Simulation summary

Within DFT (LDA), Cd replacing vanadium (Cd_{V}) in Ca3VN3 [Cmcm] (1 in 4) is found to have a net spin magnetisation per cell of 1 Bohr magnetons and a highest spin magnetic moment among all atomic sites of 0.543 Bohr magnetons.
Within DFT (r2SCAN), As replacing C (As_{C}) in BaCF [C2/m] (1 in 8) is found to have a net spin magnetisation per cell of 1 Bohr magnetons and a highest spin magnetic moment among all atomic sites of 0.277 Bohr magnetons.
A neutral P vacancy in In2PAs [P3m1] (36-atom cell) was studied in DFT (r2SCAN) (remark: doubtful), where its net spin magnetisation per cell equals 0.239 Bohr magnetons and its highest spin magnetic moment among all atomic sites equals 0.022 Bohr magnetons.
Within LAK, Zn replacing Zr (Zn_{Zr}) in cubic BaZrO3 (1 in 8) (remark: doubtful: the moment doesn't fit the electron count, so bands are partly filled on this k-mesh) is found to have a net spin magnetisation per cell of 1.852 Bohr magnetons and a highest spin magnetic moment among all atomic sites of 0.198 Bohr magnetons.
Within TASK, a neutral Cs monovacancy (V_{Cs}) (site 1 of 3) in ordered Cs1.5K0.5S [P-4m2] (24-atom cell) is found to have a net spin magnetisation per cell of 1 Bohr magnetons and a highest spin magnetic moment among all atomic sites of 0.081 Bohr magnetons.
Within DFT-PBEsol, a substitutional Al impurity (Al_{Ni}) in hcp Ni [P63/mmc] (1 in 36) (remark: doubtful) is found to have a net spin magnetisation per cell of 20.57 Bohr magnetons.
Within DFT (LDA), Pt replacing Al (Pt_{Al}) (next to 1 C and 3 N) in Al6C3N2 [R-3m] (1 in 24) (remark: doubtful: the moment doesn't fit the electron count, so bands are partly filled on this k-mesh) is found to have a net spin magnetisation per cell of 0.844 Bohr magnetons and a highest spin magnetic moment among all atomic sites of 0.310 Bohr magnetons.
Cl replacing O (Cl_{O}) (site 1 of 2) in LiBC2O4F2 [Cmcm] (1 in 16) was studied in DFT (r2SCAN), where its net spin magnetisation per cell equals 1 Bohr magnetons and its highest spin magnetic moment among all atomic sites equals 0.202 Bohr magnetons.
Within vdW-DF2, Ni replacing Cu (Ni_{Cu}) in 3R β-CuCNS (1 in 8) (remark: doubtful: the moment doesn't fit the electron count, so bands are partly filled on this k-mesh) is found to have a net spin magnetisation per cell of 0.850 Bohr magnetons and a highest spin magnetic moment among all atomic sites of 0.539 Bohr magnetons.
Within DFT-PBEsol, Zr replacing Ti (Zr_{Ti}) (13-fold site) in Ti4MnAu3 [P4/mmm] (12.5% Zr) (remark: doubtful) is found to have a net spin magnetisation per cell of 2.067 Bohr magnetons.
P replacing S (P_{S}) in In6Se5S [P3m1] (1 in 4) was studied in MS1, where its net spin magnetisation per cell equals 1 Bohr magnetons and its highest spin magnetic moment among all atomic sites equals 0.198 Bohr magnetons.
S replacing O (S_{O}) (5-fold site) in LaFeO3 [Pnma] (1 in 24) was studied in MGGAC (remark: doubtful), where its net spin magnetisation per cell equals 26 Bohr magnetons.
P replacing O (P_{O}) (4-fold site) in fergusonite LuNbO4 (3.12% P) was studied in DFT (r2SCAN), where its net spin magnetisation per cell equals 1 Bohr magnetons and its highest spin magnetic moment among all atomic sites equals 0.405 Bohr magnetons.
Within DFT (r2SCAN), Co substituting for Zn in ZnO [F-43m] (1 in 16) is found to have a net spin magnetisation per cell of 3.032 Bohr magnetons and a highest spin magnetic moment among all atomic sites of 2.608 Bohr magnetons.
Within DFT (r2SCAN), Sb replacing Ge (Sb_{Ge}) in BeHgGeSe4 [I-4] (1 in 5) is found to have a net spin magnetisation per cell of 0.926 Bohr magnetons and a highest spin magnetic moment among all atomic sites of 0.114 Bohr magnetons.
Within DFT (LDA), Al replacing Si (Al_{Si}) in WMn2Si [P4/mmm] (1 in 8) (remark: doubtful) is found to have a net spin magnetisation per cell of 0.004 Bohr magnetons and a highest spin magnetic moment among all atomic sites of 0.000 Bohr magnetons.
Within r²SCAN+rVV10, Fe substituting for Ni in NiAgAl2 [P4/mmm] (1 in 8) (remark: doubtful) is found to have a net spin magnetisation per cell of 1.929 Bohr magnetons.
Within PBEsol+SOC, In replacing Si (In_{Si}) in Al2SiO5 [Pnnm] (1 in 4) is found to have a net spin magnetisation per cell of 1 Bohr magnetons, a highest spin magnetic moment among all atomic sites of 0.422 Bohr magnetons and a maximum on-site orbital magnetic moment (absolute value) of 0.001 Bohr magnetons.
Al replacing Ru (Al_{Ru}) in CaNi2RuO6 [R3] (1 in 4) was studied in DFT (r2SCAN), where its net spin magnetisation per cell equals 19 Bohr magnetons and its highest spin magnetic moment among all atomic sites equals 1.701 Bohr magnetons.
Within PBEsol+D3(BJ), I replacing S (I_{S}) (site 4 of 4) in 8H-ZnS [P63mc] (12.5% I) (remark: doubtful: the moment doesn't fit the electron count, so bands are partly filled on this k-mesh) is found to have a net spin magnetisation per cell of 0.620 Bohr magnetons and a highest spin magnetic moment among all atomic sites of 0.235 Bohr magnetons.
Within MS1, a neutral Pd monovacancy (V_{Pd}) in Rb2PdF3Br [Amm2] (28-atom cell) is found to have a net spin magnetisation per cell of 2.001 Bohr magnetons and a highest spin magnetic moment among all atomic sites of 0.510 Bohr magnetons.
Within DFT (LDA), P substituting for Se (site 3 of 3) in Mg3Zn5S5Se3 [Pm] (1 in 6) (remark: doubtful: the moment doesn't fit the electron count, so bands are partly filled on this k-mesh) is found to have a net spin magnetisation per cell of 0.556 Bohr magnetons and a highest spin magnetic moment among all atomic sites of 0.247 Bohr magnetons.
Ge replacing As (Ge_{As}) (site 2 of 3) in La2MnCo3As4 [P-4m2] (1 in 16) was studied in r²SCAN+rVV10 (remark: not the ground state), where its net spin magnetisation per cell equals 21.32 Bohr magnetons.
Within DFT (LDA), Sb replacing Si (Sb_{Si}) in α-quartz SiO2 [P3221] (16.7% Sb) is found to have a net spin magnetisation per cell of 1 Bohr magnetons and a highest spin magnetic moment among all atomic sites of 0.189 Bohr magnetons.